monoclinic PdSeO4 (C2/c)
functional: r2SCAN
density: 4.50 g cm⁻³
cohesive energy Ec: 3.55 eV/atom

orthorhombic K2CdCl4 (Cmmm)
functional: r2SCAN+rVV10
net magnetic moment μ: 0.00 μ_B/atom